Computed values

## rutile TiO2, Vac_O–Mg_Ti pair, charge +1, spin 1/2, about C1 symmetry, nucleus: Mg with 5 O at 1.95 to 2.02 Å, part of the defect, 2.0 Å from the atom with the most spin
DD-PBE0 on HSE06 geometries results
remark: this charge is never the stable one; the isotropic part lacks core polarization
²⁵Mg isotropic hyperfine coupling constant: 3.24 MHz
anisotropic ²⁵Mg hyperfine coupling constant b (A∥ = a + 2b): -0.28 MHz

## low-cristobalite SiO2(101) (single-silanol coverage: 4.9 nm⁻²), band of the Si-O stretch of OH bonded to Si (mixed with the bend of OH bonded to Si; motion of the slab's own bonds; the higher in wavenumber of 2 such; 2 modes per cell) at the reacting site after the step Hf-O-H* + SiMe3(NMe2) → Hf-O-SiMe3* + HNMe2 (earlier: HfCl4 binds at O-H and loses Cl as HCl, then H2O replaces the grafted group's Cl with OH, releasing HCl (three times)), simulation cell of 1.6 nm²
PBEsol results
remark: not checked against measurements; another conformer than in r2SCAN+rVV10; a dipole slope is far from the other methods'; the product may have lower forms; rough, from few k-points
in-plane IR intensity per cell (x + y): 160 km/mol

## [La(C2H4NO2)(H2O)8]²⁺ = [La(C2H4NO2)(OH)(H2O)6]⁺ + H2O + H⁺ (aqueous), ligand, in any protonation state: glycinate
r2SCAN-D4/SMD//B3LYP-D4 with 12 explicit outer waters results
remark: the same calculation in ωB97M-V/SMD missed its lab check; the method's mean absolute error on like measurements is 2.6 log units
negative base-10 logarithm of the acid dissociation constant at 25 °C: 7.9

## TaN (space group P-62m, hexagonal), diffusion of interstitial He, highest-energy TS for 3D migration, He coordination: 2 Ta + 2 N
r2SCAN results
minimum He-Ta distance: 1.64 Å
minimum He-N distance: 1.65 Å
separation of the helium atom from the closest ideal He-neighboring nitrogen lattice site: 1.21 Å
helium hopping distance: 3.75 Å

## InGaZnO4 (space group P2/m, monoclinic), Vac_Ga–Zn_Ga pair, cation-ordered structure, total magnetic moment 2 μB for q = 0 and 1 μB for q = -1
HISS results
remark: the carrier changes its orbital on the way; one vibration describes it poorly; from an extrapolated curve; such barriers missed their lab check, and real ones can be far lower
Eb,p (classical, CC diagram, q = -1 before capture): 0.01 eV

## bromellite (BeO), Au_Be
G0W0 from r2SCAN + r2SCAN relaxation energies results
remark: spin-orbit coupling matters here, and is left out; less sure for a partly filled d or f shell; the host's gap may be too narrow; not converged with the cell's size; not checked against measurements
(+1/0) charge transition level above the VBM: 3.21 eV
(0/−1) charge transition level above the VBM: 4.26 eV

## CuAu-I ordered InGaAs2, H_i–C_As pair, mostly random alloy modeled as a (001) monolayer superlattice of In and Ga, 0 charge state, Cs point symmetry
r2SCAN results
remark: the structure may be metastable in r2SCAN
C–H bond length at the defect (64-site supercell, single k-point): 1.107 Å
total spin magnetic moment: 0 μ_B

## 2H-phase MoS2 (P63/mmc) with 6.25% substitution of Se for S (dopant density 2.3×10²¹ cm⁻³), bulk layered host at its undoped r2SCAN+rVV10 lattice constants, regularly spaced neutral dopants, without spin-orbit effects
TASK on r2SCAN+rVV10 geometries results
remark: the same calculation in HSE06 missed its lab check; other states lie between the host-like edges; the band edge that is followed isn't the host's outermost in this method
calculated energy gap change due to doping, between the band edges of host character: -0.027 eV

## amorphous phase of In-Ga-Zn-O with 3:2:1 cation stoichiometry, O atom (neighbours Ga at 1.89 Å (which has 4 O), In at 2.22 Å (6 O), Zn at 2.25 Å (5 O), In at 2.46 Å (6 O), In at 2.54 Å (4 O); 3.01 Å from the defect) at an O vacancy (charge 0; the missing O was bonded to 1 In, 1 Ga and 1 Zn; nearest metals In at 1.8 Å, Ga at 2.5 Å, Zn at 2.6 Å, Zn at 2.7 Å and In at 3.3 Å)
HSE06 on r2SCAN geometries results
remark: such values missed their lab check; a learned potential made the glass; it may ionize in a larger cell
oxygen-17 quadrupolar coupling C_Q: 3.81 MHz
asymmetry parameter η of the electric field gradient tensor: 0.24

## MoCl4⁺ formation from gas-phase MoCl4Br (e⁻ + MoCl4Br → MoCl4⁺ + Br + 2e⁻)
CCSD(T)//ωB97X-D3(BJ) results
remark: not checked against measurements; some of this molecule's thresholds have a large triples correction
thermochemical threshold at 0 K: 10.06 eV

## O transport along the coincidence interface of Ir(111) with TaN(0001) of WC type, Ta-terminated, near-coincidence 16:13 cell, rotated through 13.9°, TaN layer under 2.7% and 2.7% in-plane strain
PBEsol results
remark: the same calculation in r2SCAN missed its lab check; an idealized interface
ΔE_sub of O relative to the most stable O state there: 1.44 eV
interstitial O energy relative to the most stable O site there: 0.00 eV

## HCOOH(ads) → HCOO(ads) + H(ads) on acetylacetonate-covered Ru(10-15) (1.8 ligands/nm²), 1.69 nm² cell, acac: acetylacetonate
optB88-vdW//rev-vdW-DF2 results
remark: not checked against measurements
ΔrE for separately adsorbed species: -1.19 eV

## β-Ga2O3, Fe_Ga–Be_Ga pair, charge -1, spin 5/2, on the Ga site with 4 O at a mean 1.84 Å and the Ga site with 6 O at a mean 2.00 Å, about C1 symmetry, nucleus: O with 2 Ga at 1.83 Å and 1 Fe at 1.97 Å, 1.97 Å from the atom with the most spin
r2SCAN on HSE06 geometries results
remark: in a test radical the isotropic part was over 25% off the all-electron value
¹⁷O Fermi contact term: -18.3 MHz
anisotropic ¹⁷O hyperfine coupling constant b (A∥ = a + 2b): -2.03 MHz

## MgO (space group Fm-3m), Hf on Mg's site, charge 0, spin 1, about C2h symmetry, nucleus: O with 6 Mg at 2.10 to 2.11 Å, 3.64 Å from the atom with the most spin, mean of 4 alike
r2SCAN on HSE06 geometries results
¹⁷O quadrupole coupling constant: 0.19 MHz
Voronoi spin population of the atom: 0.010 electrons

## reaction HCl* + O* → OH* + Cl* on Al/Cu-terminated θ-CuAl2(101)
harmonic transition-state theory on rev-vdW-DF2 results
remark: this method missed its lab check on barriers
common logarithm of the rate constant of the forward reaction in s⁻¹ per site, at 200 °C and unit coverages: 10.9
common logarithm of the rate constant of the forward reaction in s⁻¹ per site, at 300 °C and unit coverages: 11.0
common logarithm of the rate constant of the forward reaction in s⁻¹ per site, at 400 °C and unit coverages: 11.0
common logarithm of the rate constant of the back reaction in s⁻¹ per site, at 300 °C and unit coverages: 5.3

## Al8SbAs7 (space group F-43m, cubic), W_Al, ordered-alloy host, Wyckoff position 16e, coordinated by 3 As and 1 Sb (mean bond length 2.49 Å)
r2SCAN with HSE06 band edges results
remark: spin-orbit coupling matters here, and is left out; less sure for a partly filled d or f shell
(+1/0) charge transition level above the VBM: 1.30 eV
(+1/0) charge transition level below the CBM: 0.35 eV